DFT results

## WN (10-10) [P-6m2]/As2Te3 (100) [C2/m] stack
r²SCAN+rVV10 with HSE06 band edges results
remark: this method failed a lab check: a barrier's change between two metals on one substrate
electron barrier: 0.51 eV
hole barrier: 0.16 eV

## V2C–H-terminated diamond (111) interface
r²SCAN with HSE06 band edges results
remark: this method failed its lab check
electron barrier: 4.13 eV
hole barrier: 1.16 eV

## YSi–Si (100) interface, with interfacial B
r²SCAN with HSE06 band edges results
remark: this method failed its lab check
electron barrier: 0.57 eV
hole barrier: 0.55 eV

## Nb4N5–GaN (10-10) interface
r²SCAN with HSE06 band edges results
remark: this method failed its lab check
electron barrier: 0.66 eV
hole barrier: 2.49 eV

## Ir (100) [Fm-3m]/ZnCr2O4 (100) [Fd-3m] stack
r²SCAN+rVV10 with HSE06 band edges results
remark: this method failed a lab check: a barrier's change between two metals on one substrate
electron barrier: 1.81 eV
hole barrier: 2.45 eV

## TiNi3–Ge (111) interface
r²SCAN with HSE06 band edges results
remark: this method failed its lab check
electron barrier: 0.59 eV
hole barrier: 0.07 eV

## RuB2–BeTe (001) interface
r²SCAN with HSE06 band edges results
remark: this method failed its lab check
electron barrier: 1.63 eV
hole barrier: 0.78 eV

## Tl–α-Ga2O3 (11-20) interface
r²SCAN with HSE06 band edges results
remark: this method failed its lab check
electron barrier: 1.77 eV
hole barrier: 2.86 eV